r²SCAN run on Ca2Pd3In (space group R-3m), (10-11) surface, ending in half a plane of Pd over Ca finished: surface energy = 1.01 J/m²
r²SCAN run on SrAgSeF(101) surface (space group P4/nmm), outermost layer Sr, subsurface AgF finished: surface energy = 0.67 J/m²
r²SCAN+rVV10 run on C4H8Cl2NpO3(11-1) surface (space group C2/c), outermost layer Cl (out of HCl), subsurface H, H (out of HCl) and H finished: surface energy = 0.21 J/m²
r²SCAN+rVV10 run on AgGaTeSe(010) surface (space group Cc), outermost layer AgTe, subsurface GaSe finished: surface energy = 0.42 J/m²
r²SCAN run on high-temperature BaSiO3(001) surface, outermost layer O, subsurface Ba finished: surface energy = 0.48 J/m²
r²SCAN+rVV10 run on Ba6TeSe2S3(11-2) surface (space group C2/m), outermost layer Ba, subsurface Ba4TeSe2S3 finished: surface energy = 0.43 J/m²
r²SCAN run on SmPdAl(100) surface (space group Pnma), outermost layer Sm, subsurface Al finished: surface energy = 1.34 J/m²
r²SCAN run on NdMgPt(10-10) surface (space group P-62m), outermost layer Nd, subsurface Pt finished: surface energy = 1.15 J/m²